orthorhombic ordered Ge0.25Si0.75 (Pmn21) (under biaxial strain of +3% in the (010) plane) was studied in DFT (PBEsol), where its largest Ge–ligand distance in the first coordination shell equals 2.446 angstrom and its relative change in the (010) interplanar spacing equals -1.268 %.
monoclinic NiPt3GeSi3 (Pm) (+3% uniaxial strain parallel to [001]) was studied in r2SCAN meta-GGA, where its largest Ge–ligand distance in the first coordination shell equals 2.701 angstrom and its average transverse strain equals -0.926 %.